WCrAlC [P6₃mc] by r2SCAN → density of states within about 0.2 eV of the Fermi level 0.649 states/eV per atom
A-type yttria by HSE06@PBE → calculated band gap 5.90 eV [experiment: Y2O3 (Ia-3): band gap 5.6 eV (approximate value)]
palladium antimonide [F4̄3m] by WC (remark: doubtful: it includes the strain energy of another functional's geometry) → energy relative to the P63/mmc structure 465.6 meV/atom
Sn₃SiO₈ [R3̄], cell parameters taken from Sn₃GeO₈ by MACE-MPA-0 (machine-learned potential) → lowest optical phonon at the zone centre (negative if imaginary) 84.42 cm⁻¹
InAlP2 [P3m1] by PBEsol+D3(BJ) → volume 22.2 Å³ per atom
NiAs-type magnesium sulfide by GW (G0W0 from PBE) → calculated smallest direct gap 5.054 eV
MoN [P63/mmc], +1.6% biaxial strain in the (0001) plane by PBE → calculated band gap 0.00 eV [experiment: unstrained MoN (phase not stated): band gap 0 eV (a metal, no gap)]
HfWTi₂O₈ [Cmm2] by PBEsol → net moment 0.13 μB per atom
Ge5Si9 [R3m] by PET-MAD-S 1.6 (machine-learned potential) → bulk modulus 80 GPa
Fe₃NiSb₄ [P2/m] by SevenNet-l3i5 (machine-learned potential) → energy of formation -0.08 eV per atom
GeWO₅ [Pm] by MACE-MPA-0 (machine-learned potential) → shear modulus (Hill average) 68.50 GPa, Young's modulus (Hill average) 170.1 GPa, Poisson's ratio (Hill average) 0.242, longitudinal speed of sound in a polycrystal 5.497 km/s, transverse speed of sound in a polycrystal 3.207 km/s, elastic Debye temperature 462.8 K
CdHgZnTe₃ [P3m1], (0001) in-plane biaxial strain of -2.4% by Stillinger-Weber (force field) → volume 31.0 Å³ per atom
antimony sulfide, two-dimensional crystal by PBEsol → ionization potential 5.38 eV
TaSTe [F4̄3m] by SevenNet-0 (machine-learned potential) (remark: without LO-TO splitting) → top optical phonon 329 cm⁻¹
ZrSi₄C₅ [I4̄] by SevenNet-l3i5 (machine-learned potential) (remark: without LO-TO splitting) → top optical phonon 764 cm⁻¹
rhombohedral PZO [R3m] by SevenNet-l3i5 (machine-learned potential) → energy of formation -2.43 eV per atom